Simulation summary

* NaAcPo2 (space group R-3m), at 300 K: r2SCAN+rVV10 κL along a in a single 100 nm grain 1.3 W/(m K), b-axis lattice thermal conductivity of a single 100 nm grain 1.3 W/(m K), c-axis κph within one 100 nm crystallite 0.56 W/(m K)
* GdCrO3 (space group Pnma), at 300 K: r2SCAN+U κL along a in a single 100 nm grain 5.0 W/(m K), b-axis lattice thermal conductivity of a single 100 nm grain 5.1 W/(m K), c-axis κph within one 100 nm crystallite 4.9 W/(m K)
* KLuS2 (space group R-3m, no. 166), at 600 kelvin: r²SCAN κL along a in a single 100 nm grain 2.3 W/(m K), b-axis lattice thermal conductivity of a single 100 nm grain 2.3 W/(m K), c-axis κph within one 100 nm crystallite 0.91 W/(m K)
* BaCa2PSb (space group P4mm, no. 99), at 600 kelvin: r2SCAN+rVV10 κL along a in a single 100 nm grain 1.2 W/(m K), b-axis lattice thermal conductivity of a single 100 nm grain 1.2 W/(m K), c-axis κph within one 100 nm crystallite 0.47 W/(m K)